First-principles data

Y4SnPTe2 (Cmmm), P2/m order with 62% unlike pairs; DFT-HSE06 (remark: doubtful: it includes the strain energy of another functional's geometry); energy per atom referenced to the P2/m-ordered phase with 46% unlike pairs 58.02 meV/atom
ordered Sr2AsCl0.5Br0.5 (Cmmm, No. 65), P2/m chemical order, 62% hetero-pairs; PET-MAD-S 1.6+D3(BJ) (machine-learned potential); energy per atom referenced to the P2/m-ordered phase with 46% unlike pairs 59.64 meV/atom
BaSr2MgTe4 (P-1); DFT-HSE06; energy per atom referenced to the P2/m-ordered phase with 46% unlike pairs -19.50 meV/atom